According to PBE, a (11-20)-oriented trigonal Si2GeSn surface (P3m1, trigonal) (4.1 Å film with H-terminated surfaces) has an ionization potential of 5.46 eV.
According to LDA, a free-standing 2D crystal of rhombohedral ZnGeBr6 (R3, rhombohedral) (1L) has an ionization potential of 7.11 eV.